First-principles data

When MgNi3Ag2 (P-3m1, No. 164) (using the MgPd3Ag2 cell parameters) is calculated with DFT-r2SCAN, the density of states within about 0.2 eV of the Fermi level is 0.836 states/eV per atom.